formula, symmetry, case, functional, remark, result
SbP (antimony phosphide), "P-1, #2", "P_Sb[0] center, 36-atom simulation cell", rVV10, "doubtful: the cells may differ in a second way, such as a distortion that only some of them made, so their differences needn't come from the stated change", density of states N(E) averaged over approximately EF ± 0.4 eV 0.176 states/eV per atom
Cu2ZnGeTe4, I-4, "Ni substituting for Zn, 1 in 4", LDA, "doubtful: the moment doesn't fit the electron count, so bands are partly filled on this k-mesh", total spin moment per cell 0.594 μ_B; largest single-site spin moment (m_max) 0.253 μ_B
Co4ZrGe6, "I-42m, #121", "(001) surface, 12.8 Å thick", LDA, doubtful: it includes the strain energy of another functional's geometry, γ_surf 1.72 J m-2
BiRuPb2O6, -, "(001) slab, thickness: approx. 8 Å, indexing: ordered cell, substitution: Sn for outermost Pb", PBEsol, -, vacuum work function 4.79 eV
CdI2 (cadmium iodide), -, "V_Cd[0] center in a sheet, 36-atom simulation cell", HSE06, -, ionization potential 6.92 eV
Ni3Pt3Fe4Mn2, "P4mm, #99", "Cu_Ni center (site 3 of 3), x_Cu = 16.7%", rMS-RPBEl, -, density of states N(E) averaged over approximately EF ± 0.4 eV 0.678 states/eV per atom; degree of spin polarisation around EF -44.55 %; total spin moment per cell 43.93 μ_B; largest single-site spin moment (m_max) 3.667 μ_B
V2HfSrO8, "P-1, #2", "Vac_V[0] center, 36-atom simulation cell", r²SCAN, -, total spin moment per cell 1 μ_B; largest single-site spin moment (m_max) 0.328 μ_B
TiTe (titanium monotelluride), "P4/nmm, #129", "V_Ti[0] center, 32-atom simulation cell", HSEsol, -, density of states N(E) averaged over approximately EF ± 0.4 eV 0.369 states/eV per atom
AlAu8, "I4/mmm, #139", "(101) surface, 10.8 Å thick", HSE06, -, density of states N(E) averaged over approximately EF ± 0.2 eV 0.285 states/eV per atom
Mo3WTa2N4, "P4mm, #99", "O_N center (site 2 of 4), substituted fraction x = 1/16", HSE06, -, density of states N(E) averaged over approximately EF ± 0.4 eV 0.237 states/eV per atom
Tl2WMoO8, "Immm, #71", -, WC, doubtful: it includes the strain energy of another functional's geometry, mixing enthalpy with respect to Cmmm MoTlO4 and Cmmm WTlO4 -2.776 meV per atom
Ba2SrGe6, Immm, "(100) surface, 7.0 Å film", r²SCAN, -, γ_surf 0.68 J m-2
BaSr2CaSe4, P2/m, "Sb substituting for Se (next to 2 Ba, 1 Ca and 3 Sr), 1 in 16", HSE06, -, total spin moment per cell 1 μ_B; largest single-site spin moment (m_max) 0.526 μ_B
Sn4Ni2Ca3, "C2/m, #12", "(010) surface, 4.6 Å thick", r²SCAN, -, γ_surf 0.87 J m-2
AlZrHf2N, "Cmc2_1, #36", -, AM05, -, computed band-gap energy 0.00 eV
Cu5Ta, "P4/mmm, #123", "(101) surface, 10.5 Å thick", PBEsol, -, density of states N(E) averaged over approximately EF ± 0.2 eV 0.456 states/eV per atom
FeCa2O3Br, "P4/nmm, #129", "2D sheet, 1L", rVV10, not the ground state, enthalpy of formation -2.36 eV per atom
CaBa2B2Se2S4, "P-1, #2", -, r²SCAN, -, hole effective mass mh* harmonically averaged over directions 0.676 m0; mixing enthalpy with respect to C2/m Ba2CaB2S6 and C2/m Ba2CaB2Se6 4.817 meV per atom
IrPtGe2, P21/m, "(001) surface, 12.4 Å film", r²SCAN, -, density of states N(E) averaged over approximately EF ± 0.2 eV 0.359 states/eV per atom
IrSc2Mg, "Fm-3m, #225", "(110) surface, 9.4 Å thick", BLYP, -, vacuum work function 3.00 eV
Zn5MgSSe5, "Pm, #6", "P_Se center (site 5 of 5), substituted fraction x = 1/10", HSE06, "doubtful: a missing or small moment may come from starting with too little spin, or none", computed largest gap near EF 2.354 eV; total spin moment per cell 0.000 μ_B; largest single-site spin moment (m_max) 0.000 μ_B
Sc3P2Bi, "P6_3/mmc, #194", -, HSE06, -, density of states N(E) averaged over approximately EF ± 0.4 eV 0.287 states/eV per atom
ScAlO3 perovskite, Pnma, -, DSH, -, computed largest gap near EF 8.319 eV; computed energy gap between occupied and unoccupied states 8.319 eV
RhPtGa4, P4/mmm, "Pb substituting for Ga, 1 in 16", optB88-vdW, doubtful: it includes the strain energy of another functional's geometry, substitution energy E_sub 1.41 eV
CoNi3Al4, Cmmm, "Zn substituting for Al, 6.25% Zn", HSE06, doubtful, total spin moment per cell 7.593 μ_B
Sn2ZnFeO6, "R3, #146", "V_Fe[0] center, 40-atom cell, μi = μi(pure element)", r²SCAN, doubtful: the reference from which the result counts may be unsound, E_form 0.08 eV
CrV4Ti, "C2/m, #12", "C_i[0] center, 24-atom simulation cell", PBEsol, -, density of states N(E) averaged over approximately EF ± 0.4 eV 1.333 states/eV per atom
GaMnB, "Cmmm, #65", "(110) surface, 11.1 Å thick", PBEsol+DMFT, -, largest lasting magnetic moment of any d shell in the paramagnetic regime 2.446 μ_B; largest instantaneous d-shell magnetic moment 2.899 μ_B
RhSb3S8, R-3m, "sheet, 2 layers", r2SCAN+D3(BJ), -, cleavage energy Ecl 0.36 J m-2
In12NiCo, "I4/mmm, #139", -, r²SCAN, -, density of states N(E) averaged over approximately EF ± 0.4 eV 0.527 states/eV per atom; mixing enthalpy with respect to P4/mmm NiIn6 and P4/mmm CoIn6 -0.201 meV per atom
Y8CN3, R-3m, "neutral C vacancy, 48-atom cell", PBEsol, -, density of states N(E) averaged over approximately EF ± 0.4 eV 0.864 states/eV per atom
Rh3Ru4, "P6_3/m, #176", "V_Rh[0] center, 28-atom simulation cell", r²SCAN, -, average outward displacement of the defect's nearest neighbors -0.030 Å; largest displacement of a host atom 0.058 Å